We ran G0W0@ωB97X-D3(BJ)//ωB97X-D3(BJ) on gaseous Zn(NCO) (name: (isocyanato)zinc) (remark: not checked against measurements) and found that its negative of the energy of occupied level 7 relative to vacuum, counted from the highest, degenerate levels grouped is 15.3 eV, its negative of the energy of occupied level 8 relative to vacuum, counted from the highest, degenerate levels grouped is 15.5 eV, its negative of the energy of occupied level 9 relative to vacuum, counted from the highest, degenerate levels grouped is 16.8 eV, its negative of the energy of occupied level 10 relative to vacuum, counted from the highest, degenerate levels grouped is 18.2 eV, its negative of the energy of occupied level 11 relative to vacuum, counted from the highest, degenerate levels grouped is 18.8 eV and its negative of the energy of occupied level 12 relative to vacuum, counted from the highest, degenerate levels grouped is 27.9 eV.